First-principles data

Calculations on a neutral Ti-site vacancy (V(Ti)) (14-fold site) in Ti5Ge2Si in Fmmm (supercell of 32 atoms) with r2SCAN meta-GGA yield a mean outward shift of the defect site's first shell of neighbours of 0.003 Å and a largest shift of a host atom of 0.151 Å.
With HSE06 hybrid DFT, we obtain for the (001) face of KICl2 (potassium dichloroiodate) in C2/c (13.0-Å-thick slab) an electron affinity of 3.5 eV.
Calculations on Al at the Si position (Al(Si)) in CoZrSi in P4/nmm (1 out of 8) with SG4 yield a substitution energy of 1.7 eV.
With rSCAN, we obtain for a neutral Cl vacancy in RbScGeCl6 in P312 (27-atom cell) a net spin moment of the cell of 1 μB and a largest spin moment on one atom of 0.294 μB.
With r2SCAN+D3(BJ), we obtain for GaInSSe in Cm a mean spacing of the layers of 4.630 Å.
With HSE06 hybrid DFT, we obtain for a (10-10)-oriented film of AgCa2 (approximately 7 Å thick, with La on the outermost Ca sites) a work function of 2.8 eV.
With DFT (PBEsol), we obtain for Zr at the Ti position (Zr(Ti)) (4-fold site) in Ti8C5 in R-3m (with 12.5% zirconium) a density of states within about 0.4 eV of the Fermi level of 0.526 states/eV per atom.
Calculations on the (101) face of Mo4VSi3 in I4/mcm (10.7-Å-thick slab) with DFT (PBEsol) yield a surface energy of 2.7 J/m².
Calculations on PdSrSb in I41md with r2SCAN meta-GGA yield a lattice constant a of 4.537 Å and a lattice constant c of 15.82 Å.
Calculations on the (100) face of Au3SbBi2 in Cmcm (6.8-Å-thick slab) with r2SCAN meta-GGA yield a work function of 4.2 eV.
Calculations on a neutral B-site vacancy (V(B)) in InZr3B in Pm-3m (supercell of 35 atoms) with DFT (PBEsol) yield a density of states within about 0.4 eV of the Fermi level of 0.719 states/eV per atom.
Calculations on TiCs2ClBr5 in I4mm with r2SCAN meta-GGA yield a volume of 35 Å³ per atom.